According to PBEsol, Pb on the Na site in Rb₂Na₂ThO₄ (space group No. 12) (1 in every 6 substituted) has a total spin magnetic moment of the cell of 1 Bohr magnetons and a largest on-site spin moment of 0.022 Bohr magnetons.

At the mBEEF level, Sb substituting for Se in Ag2SeO3 (space group P21/c) (1 in 8) shows a total spin magnetic moment of the cell of 1 Bohr magnetons and a largest on-site spin moment of 0.386 Bohr magnetons.

At the B1WC level, Pb substituting for In in InGaSe2 (space group Pmma) (1 in 8) (remark: doubtful) shows a total spin magnetic moment of the cell of 0.500 Bohr magnetons and a largest on-site spin moment of 0.071 Bohr magnetons.

According to vdW-DF, a neutral V vacancy (8-fold site) in V3O7 (space group Pmmn) (40-atom cell) has a total spin magnetic moment of the cell of 1 Bohr magnetons and a largest on-site spin moment of 0.822 Bohr magnetons.

According to PBEsol, Ru on the Si site in K2NiF4-type calcium orthosilicate (space group No. 139) (1 in every 5 substituted) (remark: doubtful: the cell isn't fully relaxed) has a total spin magnetic moment of the cell of 2 Bohr magnetons and a largest on-site spin moment of 1.079 Bohr magnetons.

At the r²SCAN+D4 level, a neutral missing Be atom (site 2 of 2) in BeZnSe₂ (space group No. 8) (32-atom supercell) (remark: doubtful: the moment doesn't fit the electron count, so bands are partly filled on this k-mesh) shows a total spin magnetic moment of the cell of 1.185 Bohr magnetons and a largest on-site spin moment of 0.223 Bohr magnetons.

According to r2SCAN, Bi on the Si site (site 1 of 4) in ordered Ge₀.₇₅Si₀.₂₅ (space group No. 156) (1 in every 12 substituted) (remark: doubtful) has a total spin magnetic moment of the cell of 0.250 Bohr magnetons and a largest on-site spin moment of 0.026 Bohr magnetons.

According to LDA, Cd on the In site in In₂SnTe (space group No. 122) (1 in every 16 substituted) (remark: doubtful: the moment doesn't fit the electron count, so bands are partly filled on this k-mesh) has a total spin magnetic moment of the cell of 0.572 Bohr magnetons and a largest on-site spin moment of 0.105 Bohr magnetons.

At the BEEF-vdW level, a neutral missing In atom (site 2 of 2) in In₂GaAl₃N₆ (space group No. 6) (24-atom supercell) shows a total spin magnetic moment of the cell of 3 Bohr magnetons and a largest on-site spin moment of 0.535 Bohr magnetons.

At the r²SCAN+D3(BJ)-ATM level, Sb on the Te site in ordered ZnS₀.₇₅Te₀.₂₅ (space group No. 38) (1 in every 4 substituted) shows a total spin magnetic moment of the cell of 0.926 Bohr magnetons and a largest on-site spin moment of 0.206 Bohr magnetons.

At the PBEsol level, Mg on the Si site in orthorhombic silicon(IV) selenide (1 in every 12 substituted) (remark: doubtful) shows a total spin magnetic moment of the cell of 0.217 Bohr magnetons and a largest on-site spin moment of 0.050 Bohr magnetons.

At the LDA level, a neutral Al-on-As antisite (next to 3 Al and 1 Ga) in Ga₃Al₂P₂As₃ (space group No. 8) (30-atom supercell) (remark: doubtful: the moment doesn't fit the electron count, so bands are partly filled on this k-mesh) shows a total spin magnetic moment of the cell of 0.629 Bohr magnetons and a largest on-site spin moment of 0.058 Bohr magnetons.

At the LDA level, neutral H at an interstitial site in NaYO₂ (sodium yttrium oxide) (space group No. 15) (32-atom supercell) shows a total spin magnetic moment of the cell of 0.938 Bohr magnetons and a largest on-site spin moment of 0.330 Bohr magnetons.

According to LDA, a neutral Na-on-Be antisite in NaBeP (space group P63/mmc) (54-atom cell) (remark: doubtful) has a total spin magnetic moment of the cell of 0.004 Bohr magnetons and a largest on-site spin moment of 0.000 Bohr magnetons.

According to HSE06, Hf substituting for Pt in L12 FePt3 (space group Pm-3m) (1 in 24) (remark: not the ground state; doubtful) has a total spin magnetic moment of the cell of 36.69 Bohr magnetons.

At the PBEsol level, a neutral Y vacancy in Y6UO12 (space group R-3) (38-atom cell) shows a total spin magnetic moment of the cell of 3 Bohr magnetons and a largest on-site spin moment of 0.512 Bohr magnetons.